First-principles data

- ZnAu2CdBa in F222: MACE-MPA-0 (machine-learned potential) volume 25.2 Å³ per atom
- PtCuSb in F-43m: GGA-PBEsol (remark: doubtful: differences from other cells or methods may come from unequal k-meshes, smearings or other settings) electron-phonon coupling constant λ 1.756, electrons' mean free path at 300 K 2.384 nm
- Y2GeC in R-3m: PET-OMat-S (machine-learned potential) elastic constant C44 46.60 GPa, Poisson's ratio (Hill average) 0.257, longitudinal speed of sound in a polycrystal 5.149 km/s, transverse speed of sound in a polycrystal 2.947 km/s, elastic Debye temperature 354.3 K
- TiIrFeGe in I-4m2: PBEsol+DMFT largest lasting moment of a d shell in the paramagnet 0.509 μB, largest instantaneous moment of a d shell 1.752 μB, mass enhancement of the quasiparticles 1.683
- Zn4MoTa in F-43m, on the lattice of ZrMoZn4: AM05 density of states within about 0.2 eV of the Fermi level 0.452 states/eV per atom
- Fr6H2BrCl3 in Cm, +3% biaxial strain in the (100) plane: GGA-PBEsol (remark: without LO-TO splitting) highest zone-center phonon frequency 512 cm⁻¹
- CuPdSr2 in R3m: HSE formation energy -0.40 eV per atom
- TaIrGe in F-43m, +2% biaxial strain in the (110) plane, other dimensions held: GGA-PBEsol energy relative to the unstrained cell 20.54 meV/atom, mean in-plane stress, positive in tension 8.886 GPa
- Zn2La2Ba in Cmmm, on the lattice of BaCa2Zn2: HSE lowest optical phonon at the zone centre (negative if imaginary) 34.46 cm⁻¹
- SnCu4SiS6 in Cm: MACE-MPA-0 (machine-learned potential) transverse speed of sound in a polycrystal 2.435 km/s, elastic Debye temperature 303.9 K
- Al3InP2As2 in P-4m2, +1% uniaxial strain along [110]: HSE calculated smallest direct gap 2.014 eV
- ZnNiPtAg in I-4m2, on the lattice of MgPtNiZn: HSE net magnetic moment 0.22 μB per atom
- OsRbF6 in R-3, on the lattice of KOsF6: r2SCANh largest spin moment on one atom 1.702 μB
- NaKCs2OI2 in Immm, +2.4% biaxial strain in the (001) plane: B3LYP+SOC calculated smallest direct gap 3.031 eV
- MnNiCaGe2 in I-4m2: HSE calculated band gap 0.00 eV
- V2Nb3HfN6 in P3m1: PET-OMAD-S (machine-learned potential) (remark: without LO-TO splitting) highest zone-center phonon frequency 683 cm⁻¹